First-principles data

otherwise H-covered Si(001)-2×1, band of the symmetric Si-H stretch of SiH3 bonded to Si (2 modes per cell) at the reacting site after the step Si2H6(g) → SiH3* + SiH3* (at the two atoms of one dimer (bare Si and bare Si)), 2.4 nm² cell / rev-vdW-DF2 (remark: the product may have lower forms) / harmonic wavenumber (intensity-weighted mean) 2126 cm-1
α-cristobalite SiO$_2$(101) surface with 4.9 single silanol groups per nm², band of the antisymmetric Si-Cl stretch of Cl bonded to Si (2 modes per cell) at the reacting site after the step O-H* + Si(nPr)Cl3 → O-SiCl3* + C3H8, 1.6 nm² cell / r2SCAN+rVV10 (remark: such values missed their lab check in r2SCAN+rVV10; the product may have lower forms) / harmonic wavenumber (intensity-weighted mean) 611 cm-1 / harmonic wavenumber with D in place of H 606 cm-1